Crystal; Space group; System; Functional; Remark; Result
bare Ir(111) surface; -; "C atom (bonded to H and 2 C, and to Ir of the surface; C-C 1.50 to 1.52 Å, C-surface Ir 2.10 Å; one of 2 alike) of intact adsorbed RuCp2, surface coverage 0.98 nm⁻²"; PBEsol ΔSCF on r²SCAN+rVV10 geometries; "not checked against measurements; partly dissociated, with a bond stretched by over 18%; at best metastable, as a reacted form is lower"; C 1s core-level shift (CLS) referenced to C with one H, 2 C and one Ru as neighbors in the free ruthenocene molecule, with the adsorbate-free substrate's work function added -0.82 eV
the gas-phase oxidative addition Ir(acac)(CO) + CH3OH → IrH(CH3O)(acac)(CO); -; acac: acetylacetonate; ωB97M-V//ωB97X-D3(BJ); this method missed its lab check on activation energies; Δ‡H at 298 K (singlet PES, referenced to separated reactants) -48.1 kJ/mol
Si(100)-(2×1):H surface (one H per dimer atom) after substitution of Cl for H at 6.8 sites/nm²; -; recoil ejection of SiCl from the surface, single trajectory, recoil energy 9.526 eV, whole SiCl group kicked along the outward surface normal, 3 Si–Si bonds to the surface, group's Si atom 1.94 Å below the topmost atom, 1.18 nm² cell, 0 K; r²SCAN molecular dynamics; -; "magnetic moment enclosed by the atom-centred spheres of the SiCl at a simulation time of 9.72 fs 0.00 Bohr magnetons; magnetic moment enclosed by the atom-centred spheres of the SiCl at a simulation time of 20.19 fs 0.00 Bohr magnetons; magnetic moment enclosed by the atom-centred spheres of the SiCl at a simulation time of 33.85 fs 0.00 Bohr magnetons; magnetic moment enclosed by the atom-centred spheres of the SiCl at a simulation time of 50.62 fs 0.00 Bohr magnetons; magnetic moment enclosed by the atom-centred spheres of the SiCl at a simulation time of 69.29 fs 0.00 Bohr magnetons; magnetic moment enclosed by the atom-centred spheres of the SiCl at a simulation time of 91.66 fs 0.00 Bohr magnetons"
amorphous Ga-Zn oxide (Ga:Zn = 1:2); -; "O atom (neighbours Ga at 1.86 Å (which has 4 O), Zn at 1.96 Å (4 O), Zn at 1.97 Å (4 O), Zn at 2.49 Å (5 O); 2.42 Å from the defect) at an O vacancy (charge +1; the missing O was bonded to 2 Ga and 1 Zn; nearest metals Zn at 1.8 Å, Ga at 1.9 Å, Ga at 2.3 Å, Zn at 2.8 Å and Ga at 3.4 Å)"; LAK on r²SCAN geometries; "not checked against measurements; a learned potential made the glass; it may ionize in a larger cell; this form is never the stable one in HSE06"; "oxygen-17 isotropic hyperfine coupling (HFC) -100 MHz; principal ¹⁷O hyperfine coupling constant of smallest magnitude -84.0 MHz; oxygen-17 principal hyperfine parameter A of intermediate magnitude -84.0 MHz; ¹⁷O HFC tensor principal value of greatest magnitude -132 MHz"
amorphous 4:2:3 indium-gallium-zinc oxide; -; "In atom (neighbours O at 2.08, 2.15, 2.16, 2.22 and 2.25 Å; nearest metal In at 3.00 Å; 2.14 Å from the defect) at an O vacancy (charge +1; the missing O was bonded to 3 In; nearest metals In at 2.1 Å, In at 2.1 Å, In at 2.5 Å, Zn at 2.9 Å and In at 3.3 Å)"; HSE06 on r²SCAN geometries; "not checked against measurements; a learned potential made the glass; it may ionize in a larger cell; this method's Ga and In couplings were 30 to 70% too small in two measured radicals; the isotropic part lacks core polarization; this form is never the stable one in HSE06"; "isotropic hyperfine constant A_iso of ¹¹⁵In 1071 MHz; principal ¹¹⁵In hyperfine coupling constant of least magnitude 1028 MHz; principal ¹¹⁵In hyperfine coupling constant of intermediate magnitude 1032 MHz; ¹¹⁵In hyperfine interaction along the principal axis of strongest coupling 1154 MHz"
gas-phase dissociative ionization e⁻ + BF3(OMe2) → BF2(OMe2) + F⁺ + 2 e⁻; -; -; r²SCAN-D4//ωB97X-D3(BJ); not checked against measurements; thermochemical reaction threshold ΔE(0 K) 24.74 eV
a-SiO₂ with an OH site density of 4.1 sites/nm²; -; inhibitor layer of methanesulfonic acid (bound by MeSO3H + OH* → CH3SO3* + H2O), cell footprint 1.45 nm²; optB88-vdW//r²SCAN+rVV10; "r2SCAN+rVV10 missed its lab check on layers' densities and losses; one patch of a glass that a learned potential made; the slab has a lower form"; saturation coverage, until sites run out or further molecules gain over 0.7 eV less than the first 3.4 molecules per nm²
unimolecular decomposition of C₂F₃Cl(g) to C₂F₃(g) and Cl(g); -; parent molecule: chlorotrifluoroethylene; PBE0-D3(BJ)//ωB97X-D3(BJ); not checked against measurements; bond cleavage energy at 0 K 4.14 eV
bare Ru(0001); -; "C atom (in C14H16Ru; bonded to 2 C and Ru, and to 2 Ru of the surface) of reacted Ru(EtCp)2 (split into C14H16Ru (on Ru) and 2 × H (on Ru)), coverage 0.99 per nm²"; RPBE ΔSCF on r²SCAN+rVV10 geometries; "not checked against measurements; other products may be lower"; E_B(C 1s) + Φ(adsorbate-free surface) − E_B(C 1s of C bonded to H, 2 C and Ru in gaseous Ru(EtCp)2, heavy neighbors at 1.43, 1.43 and 2.18 Å) -0.61 eV
gas-phase dissociative ionization e⁻ + Ir(acac)(chd) → Ir(chd) + acac⁺ (rearranged) + 2 e⁻; -; acac: acetylacetonato, chd: 1,3-cyclohexadiene; r²SCAN-D4//ωB97X-D3(BJ); not checked against measurements; thermochemical reaction threshold ΔE(0 K) 13.58 eV
pentatitanium trisilicide; P6₃/mcm; N_Si center; RPBE; not checked against measurements; "formation energy relative to the most stable N site in the extreme Ti-rich limit, where a native defect has zero formation energy 1.99 eV; formation energy relative to the most stable N site in the extreme Si-rich limit, where a native defect has zero formation energy 4.37 eV; ΔE_f relative to the most stable N site (midpoint chemical potentials) 3.18 eV"
the gas-phase dissociative ionization e⁻ + Rh(acac)(C2H4) → Rh(C2H4) + acac⁺ (rearranged) + 2 e⁻; -; acac: acetylacetonato; r²SCAN-D4//ωB97X-D3(BJ); not checked against measurements; thermochemical reaction threshold ΔE(0 K) 12.05 eV
amorphous In-Ga-Zn oxide (In:Ga:Zn = 5:1:6); -; "Zn atom (bonded to 4 O; to 5 O without the defect; 2.00 Å from the defect) at an O vacancy (charge +2; the missing O was bonded to 2 In and 2 Zn; nearest metals Zn at 2.0 Å, Zn at 2.4 Å, In at 2.4 Å, In at 2.7 Å and Zn at 3.0 Å)"; DFT (r2SCAN); "such values missed their lab check; a learned potential made the glass; the sign means little, as η is near 1"; "⁶⁷Zn quadrupolar coupling constant C_Q 25.4 MHz; η_Q 0.90"
a-HfO₂ with an OH site density of 6.7 sites/nm²; -; "reaction C3H7Cl2OSi* + H* → C3H8Cl2OSi at a full inhibitor layer of trichloro(propyl)silane (bound by Si(nPr)Cl3 + H* → SiC3H7Cl2* + HCl; 2.5 per nm²), cell footprint 1.19 nm²"; transition-state theory on optB88-vdW//r²SCAN+rVV10; "r2SCAN+rVV10 missed its lab check on layers' densities and losses; one patch of a glass that a learned potential made"; "E_a(forward, 250 °C) in the Arrhenius rate law 1.01 eV; log10 of the first-order rate constant of the forward reaction in s⁻¹ at 250 °C 2.8; log k_b (base 10, backward reaction, s⁻¹) at 250 °C 12.7; Arrhenius activation energy for product desorption into the gas phase at 250 °C 1.55 eV; log10 of the rate coefficient for desorption of the gaseous product in s⁻¹ at 250 °C 4.0"
4H-carborundum; P6₃mc; Hᵢ-Ti_Si pair, 4H host, defect with charge +1 and Cs point-group symmetry; PBEsol at r²SCAN's lattice; -; d(H–C) at the defect 1.107 Å
single Fe atom on freestanding monolayer 1H-MoS₂ with one Mo and three adjacent S atoms removed from the upper face; -; -; rev-vdW-DF2 on r²SCAN+rVV10 geometries; the same calculation in r2SCAN+rVV10 missed its lab check; "binding energy at the most stable site, relative to the free atom (positive = bound) 5.57 eV; ΔE at the most stable site, relative to an adatom on the defect-free sheet -3.29 eV"
gas-phase reaction ZrF2(OH)2 → ZrF2(OH) + OH; -; -; a collision-limit estimate on ωB97M-V//PBE0-D3(BJ); not checked against measurements; "upper limit of log10 k∞ (k∞ in s⁻¹) at 200 °C -41.3; upper limit of log10 k∞ (k∞ in s⁻¹) at 300 °C -31.2; upper limit of log10 k∞ (k∞ in s⁻¹) at 400 °C -24.0"
In dangling bond (back-bonded to two P and one O) near the Al₂O₃/In-terminated InP(001) interface; -; 0.4 Å into the InP from interface 1, the upper cation-terminated (001) face of InP against Al2O3, Fermi level at the VBM of InP, against H2 molecules; hybrid DFT (HSE06); "one site in one model; not checked against measurements"; "ΔE_f (q = 0) from the H-terminated site 0.50 eV; ΔE_f (q = -1) from the H-terminated site 1.93 eV"
a-InGaZnO₄ (cooling rate 3 K/ps); -; "O atom (bonded to 2 In, 1 Ga and 1 Zn; 3.18 Å from the defect) at an O vacancy (charge +2; the missing O was bonded to 1 In, 1 Ga and 1 Zn; nearest metals Zn at 2.3 Å, Zn at 2.8 Å, Ga at 3.0 Å, Ga at 3.0 Å and In at 3.2 Å)"; DFT (r2SCAN); "not checked against measurements; a learned potential made the glass; without the cell's charged background, about 0.2 eV higher per unit of positive charge; with the core hole its sign may differ"; "ΔE_B(O 1s, initial state) with respect to the pristine-film O average 0.11 eV; change in the atom's initial-state O 1s binding energy on introducing the defect 0.18 eV"
V_O–N complex near the a-Al₂O₃/a-InGaZnO₄ interface; -; z = 1.6 Å into amorphous InGaZnO₄, with z = 0 at interface 2; HISS; "one site in one model; includes a wider rearrangement of the stack; a lower structure may be missing; not checked against measurements"; energy required to remove the N atom to a free neutral atom at fixed defect charge +2 0.98 eV
amorphous In-Ga-Zn oxide (In:Ga:Zn = 1:1:2); -; "Zn atom (with a share of the trapped electrons; neighbours O at 2.01, 2.15 and 2.22 Å; nearest metal Ga at 2.45 Å; 1.81 Å from the defect) at an O vacancy (charge 0; the missing O was bonded to 1 In, 1 Ga and 2 Zn; nearest metals Zn at 1.8 Å, Ga at 2.1 Å, In at 2.5 Å, Zn at 2.6 Å and Zn at 2.9 Å)"; LAK ΔSCF on r²SCAN geometries; "not checked against measurements; a learned potential made the glass"; Zn 2p core-level binding energy shift relative to the Zn average in the defect-free film 0.30 eV
amorphous Ga-Zn oxide (Ga:Zn = 1:5); -; "Zn atom (neighbours O at 1.96, 2.03 and 2.03 Å; H at 1.65 Å; nearest metal Zn at 2.77 Å; 1.65 Å from the defect) at interstitial H (charge -1; as H on metal; nearest metals Zn at 1.6 Å, Zn at 1.8 Å, Zn at 2.6 Å, Ga at 2.9 Å and Zn at 3.2 Å)"; r²SCAN ΔSCF; "not checked against measurements; a learned potential made the glass; usually not the lowest form at this charge; without the cell's charged background, about 0.2 eV higher per unit of positive charge"; Zn 2p core-level binding energy shift relative to the Zn average in the defect-free film 0.22 eV
isolated system of one neutral tin atom and one neutral hafnium atom; -; lowest electronic state found, unrestricted calculation; scalar-relativistic r²SCAN; -; "N_α − N_β at R = 0.4 Å 0.00; N_α − N_β at R = 0.45 Å 0.00; N_α − N_β at R = 0.5 Å 2; N_α − N_β at R = 0.6 Å 2; N_α − N_β at R = 0.7 Å 2; N_α − N_β at R = 0.8 Å 2"
isolated system of one neutral neon atom and one neutral germanium atom; -; lowest state found, head-on (180° c.m. scattering), c.m. energies; scalar-relativistic LDA; not checked against measurements; "classical turning point at 1 eV 1.817 Å; classical turning point at 3 eV 1.584 Å; classical turning point at 10 eV 1.320 Å; classical turning point at 30 eV 1.092 Å; classical turning point at 100 eV 0.858 Å; classical turning point at 300 eV 0.642 Å"
the reaction Al(CH3CH(CH2)CH3)Cl2* → Al(CH3CH(CH2)CH3)Cl* + Cl* on Al-terminated Al3Ti(110); -; -; harmonic transition-state theory on r²SCAN+rVV10//rev-vdW-DF2; the same calculation in rev-vdW-DF2 missed its lab check on barriers; "log10(k_f/s⁻¹) at 200 °C 10.3; log10(k_f/s⁻¹) at 300 °C 10.8; log10(k_f/s⁻¹) at 400 °C 11.1; log10 of the reverse reaction rate per site in s⁻¹ at unit coverages and 300 °C 12.2; log10 of the reaction probability per incident gas molecule at 300 °C 0.0"
amorphous 1:1:4 indium-gallium-zinc oxide; -; O atom (bonded to 4 Zn at 1.95 to 2.01 Å), pristine structure from quench run 1; HSE06 on r²SCAN geometries; "such values missed their lab check; a learned potential made the glass; the sign means little, as η is near 1"; oxygen-17 quadrupolar coupling C_Q 2.53 MHz
Al/Ni-terminated NiAl(110) with adsorbed CH₃CCN(CH₃)CH₃; -; -; rev-vdW-DF2; -; "shortest interfacial C–Al bond, adsorbate C to surface Al 2.01 Å; shortest interfacial C–Ni bond, adsorbate C to surface Ni 1.99 Å; shortest interfacial N–Al bond, adsorbate N to surface Al 2.09 Å; longest C-C bond length in the adsorbate 1.51 Å; longest C–N bond in the adsorbed species 1.50 Å"
aqueous equilibrium [HfF5(H2O)2]⁻ + F⁻ ⇌ [HfF6]²⁻ + 2 H2O; -; -; DLPNO-CCSD(T)/CBS//B3LYP-D4 plus ωB97M-V/SMD solvation with no outer waters; "the same calculation in ωB97M-V/SMD missed its lab check; the method's mean absolute error on like measurements is 9.5 log units"; log10 K_assoc at T = 25 °C 21.7
germanium; -; Cu_Ge center, charge state -3; DFT (r2SCAN); -; Cu displacement from the ideal lattice site 0.00 Å
P63mc ZnO containing 1.2×10²¹ cm⁻³ of Zr_Zn substitutional defects (2.78% of Zn sites); -; periodic dopants in the neutral charge state, lattice vectors of the r2SCAN-relaxed undoped host, spin-orbit effects omitted; LAK on r²SCAN geometries; the same calculation in HSE06 missed its lab check; "ΔE_BM (pristine host, rigid-band model, equal electron density) 1.856 eV; m*_opt (undoped host, rigid bands, same electron concentration) 0.561 m₀; unscreened plasma frequency ħω_p (rigid-band model of the undoped host, same electron density) 2.40 eV"
C at an interstitial site near the interface between (112̄0)-oriented 4H-SiC and its SiO₂ overlayer; -; 0.9 Å into the 4H-SiC from interface 1, bonded to 1 C + 2 Si at charge +2, bonded to 1 C + 3 Si at charge -2; hybrid DFT (HSE06); "one site in one model; shallow levels aren't counted; a lower state of another sort isn't counted; the defect moves or rebonds away from this site"; "stable charge state in the p-type limit (E_F at the top of the 4H-SiC valence band) 1 e; stable defect charge in the n-type limit (E_F = E_CBM) of 4H-SiC 0.00 e"
ZrO₂:Ge (Pca2₁, Ge on 6.25% of cation sites); -; (111) film, equibiaxial strain +2%, one SQS realization, cell contents Zr₃₀Ge₂O₆₄; DFT (LDA); not checked against measurements; "mean static k value at fixed strain 29.9; static relative permittivity ε_r along the film normal at constant strain 31.9; ε_∞ (mean) 5.42; static dielectric constant along the long a axis at fixed strain 21.0; static dielectric tensor component ε_22 at constant strain 31.7; static relative permittivity ε_r along the polar c-axis at constant strain 37.1"